Crystal; Symmetry; Case; Theory; Remark; Result
Fe3Al2 intermetallic; Fdd2, No. 43; (100) facet, 8.6 Å thick film; PBEsol+DMFT; doubtful: the cells may differ in a second way, such as a distortion that only some of them made, so their differences needn't come from the stated change; "max. long-lived d moment (PM state) 1.614 μB; largest equal-time local magnetic moment of any d shell 2.270 μB; quasiparticle mass enhancement 3.191"
lanthanum copper oxide La2Cu2O5; Pbam, No. 55; point defect Mo_La, sublattice concentration 1/8; DFT (r2SCAN); doubtful; substitution energy E_sub 4.47 eV
RuIrCo intermetallic; I4mm, No. 107; -; DFT (PBEsol); -; "cell parameter a 2.645 angstrom; cell parameter along the c axis 10.81 angstrom"
Hg7Se3Te4; Cm, No. 8; point defect V_Hg^{×} (site 1 of 7), calculated in a cell of 42 atoms; hybrid DFT (HSE06); -; theoretical highest occupied to lowest unoccupied eigenvalue gap 0.000 eV
Ti2Ni2AlBi; I-42d; (110) surface, 6.2 Å film; SOGGA; -; surface formation energy 1.98 J m-2
Sc4PTeS2; Imma, No. 74; -; DFT (PBEsol); -; atomic volume 19.5 Å^3/atom
Sc5AsTe5; C2/m, No. 12; (100) facet, 18.1 Å thick film; r2SCAN+SOC; -; WF 3.90 eV
PbC4O4; I41/amd; neutral C vacancy (2-fold site), 36-atom cell; mBEEF; -; "theoretical widest band gap in the vicinity of the Fermi level 1.802 eV; theoretical highest occupied to lowest unoccupied eigenvalue gap 1.802 eV"
ZrSnS3Se; C2/m; Sb substituting for Sn (next to 4 S and 2 Se), 1 in 4; DFT (r2SCAN); -; "cell parameter a 12.85 angstrom; cell length b 7.519 angstrom; cell parameter along the c axis 7.407 angstrom; avg. dopant–NN distance (6 neighbors) 2.658 angstrom; change in average atomic volume 0.621 %"
CdHgSSe; Pmn21; -; DFT (r2SCAN); -; orientationally averaged effective hole mass (harmonic average) 0.153 mₑ
ZrTiPd2Cu2In2; P-4m2; Sc substituting for Zr, 1 in 4; DFT (r2SCAN); -; substitution energy E_sub -0.33 eV
Mg5Au6Ga intermetallic; C2/m, No. 12; point defect Mg_Au^{×} (next to 6 Au, 1 Ga and 7 Mg), calculated in a cell of 24 atoms; DFT (r2SCAN); -; "average outward relaxation of the first-neighbor shell around the defect -0.004 angstrom; displacement d_max of the most displaced host atom 0.300 angstrom"
Nb5S4; I4/m; (101) surface, 9.3 Å film; r2SCAN+SOC; doubtful: it includes the strain energy of another functional's geometry; surface formation energy 1.51 J m-2
HfCu2 intermetallic; P6/mmm, No. 191; -; DFT (r2SCAN); -; atomic volume 14.8 Å^3/atom
BaMgAg2In2 intermetallic; P-3m1, No. 164; -; DFT (PBEsol); -; "c33 71.98 GPa; c44 20.88 GPa; ν_VRH 0.296"
platinum tin antimonide Pt7SnSb2; I4/mmm, No. 139; -; PET-OMat-S (machine-learned potential); -; "Voigt–Reuss–Hill shear modulus 47.91 GPa; aggregate Young's modulus Y (VRH) 130.8 GPa; c11 210.4 GPa; c12 152.4 GPa; c13 130.6 GPa; c33 208.9 GPa"
lanthanum iron palladium oxide La2FePdO6; R-3, No. 148; (11-20) facet, 11.3 Å thick film; r2SCAN+rVV10; "not the ground state; doubtful: it includes the strain energy of another functional's geometry"; surface formation energy 1.14 J m-2
BaBi3 intermetallic; Pm-3m, No. 221; point defect Si_Bi, sublattice concentration 1/24; DFT (PBEsol); doubtful; average DOS within approximately ±0.4 eV of the Fermi level 0.536 states/eV per atom
niobium vanadium sulfide NbVS5; P2_1/m, No. 11; 2D sheet, 1 monolayer; HSE06+D3(BJ); doubtful: the k-mesh, or the interpolation on it, may be too coarse; WF 5.00 eV
Ta5RhPt4 intermetallic; P4/mmm, No. 123; -; MACE-MPA-0 (machine-learned potential); -; "Voigt–Reuss–Hill shear modulus 101.6 GPa; aggregate Young's modulus Y (VRH) 269.6 GPa; c11 400.1 GPa; c12 175.0 GPa; c13 183.9 GPa; c33 464.6 GPa"
Au2Ag intermetallic; Fddd, No. 70; point defect In_Ag, sublattice concentration 1/8; DFT (r2SCAN); -; average DOS within approximately ±0.4 eV of the Fermi level 0.265 states/eV per atom
HfRuNiSi2; I-4m2; (100) surface, 5.7 Å film; MACE-MPA-0 (machine-learned potential); -; surface formation energy 2.04 J m-2
indium aluminum oxide In3AlO6; P-6m2, No. 187; -; HISS; -; theoretical lowest direct band-gap energy E_dir 4.231 eV
cadmium gallium oxide CdGa4O7; C2/c, No. 15; point defect Ni_Ga (site 2 of 2), sublattice concentration 1/8; DFT (r2SCAN); -; "total spin moment ms of the cell 3 μB; maximum site-projected spin moment 1.959 μB"
Sr2Cu2ScAlN2; Imma, No. 74; -; DFT (PBEsol); -; "average DOS within approximately ±0.4 eV of the Fermi level 0.261 states/eV per atom; maximum zone-centre phonon frequency ω_max of the modelled cell 760.5 cm^-1; formation energy referenced to the P4/nmm phases of SrCuAlN and SrCuScN 5.910 meV/atom"
rubidium copper zirconium sulfide Rb2Cu2ZrS4; C2/m, No. 12; -; DFT (PBEsol); without LO-TO splitting; top zone-centre optical mode 323 cm^-1
Sc3Ga intermetallic; -; (10-10) slab, thickness ≈ 11 Å, Fe substituted for the outermost Sc; DFT (r2SCAN); -; magnetization M 0.77 Bohr magnetons per atom
americium chloride AmCl3; P6_3/m, No. 176; (0001) facet, 8.2 Å thick film; DFT (PBEsol); -; "mean nearest-neighbour distance 2.686 angstrom; vertical distance between the film's topmost and bottommost nuclei 6.828 angstrom; smallest interatomic separation 2.662 angstrom"
niobium selenide Nb5Se4; I4/m, No. 87; (110) facet, 13.9 Å thick film; hybrid DFT (HSE06); -; WF 3.75 eV
Au2CuSn4; C2/m; (001) surface, 5.9 Å film; DFT (PBEsol); -; surface formation energy 0.55 J m-2
RuPb2 intermetallic; P4_2/mnm, No. 136; -; DFT (r2SCAN); -; compression modulus 87 GPa
ZnTiN2; Pna21; (010) surface, 6.5 Å film; PET-OMAD-S (machine-learned potential); -; surface formation energy 1.73 J m-2